{"formula": "Si(001)-(2×1):H surface, apart from the reacting sites", "case": "reaction Si2H6(g) → SiH3* + SiH3* (dissociative adsorption) at neighbouring atoms of two dimers in one row (bare Si and bare Si), cell cross-section 2.36 nm² parallel to the surface", "xc": "transition-state theory on rev-vdW-DF2//r²SCAN+rVV10", "remark": "r2SCAN+rVV10 missed its lab check on barriers", "log10 of the rate coefficient in s⁻¹ for crossing the barrier out of the adsorbed state at 800 °C": 11.0, "log10 of the rate coefficient in s⁻¹ for crossing the barrier out of the adsorbed state at 1000 °C": 11.1}